formula & symmetry & functional & result \\
\hline
Li2MnSn & F-43m & r²SCAN & site magnetic moment (max.) 4.17 μB; saturation magnetic polarisation J_s 0.00 T; energy gain of the FM state over the most stable alternative spin configuration -28 meV per magnetic atom \\
Na2UF6 & P321 & r2SCAN+U & site magnetic moment (max.) 1.68 μB; saturation magnetic polarisation J_s 0.00 T \\